DFT results

Ruddlesden–Popper Al2Dy2SrO7 was studied in r²SCAN (remark: without LO-TO splitting), where its top zone-centre optical mode equals 739 1/cm.

Within r²SCAN, Co2CaAs2 (I4/mmm) is found to have a magnetic moment per atom of 0.3 Bohr magnetons per atom.

N-type carriers in Heusler SnTiRu2 (Fm-3m) was studied in r2SCAN with spin–orbit coupling (remark: The undoped crystal's own electrons and holes change the coefficient by 10 μV/K or more up to 10¹⁹ per cm³ at 300 K, up to 10²⁰ at 600 K and up to 10²¹ at 900 K, and the second set's often at heavier doping and lower temperature too. Those values, of which some even have their sign reversed, hang on the gap, and on giving electrons and holes the same relaxation time. HSE06 gives these bands a gap of 0.66 eV), where its thermopower S with 1e+18 carriers/cm³ at room temperature equals 122 μV/K, its thermopower S with 1e+19 carriers/cm³ at room temperature equals -232 μV/K, its thermopower S with 1e+20 carriers/cm³ at room temperature equals -306 μV/K and its thermopower S with 1e+21 carriers/cm³ at room temperature equals -138 μV/K.

AlCa3N3 (Cmce) (temp. 300 K) was studied in r²SCAN, where its frequency ω at which the normalized cumulative κL of 100 nm grains reaches 50% equals 87 1/cm and its frequency ω at which the normalized cumulative κL of 100 nm grains reaches 90% equals 242 1/cm.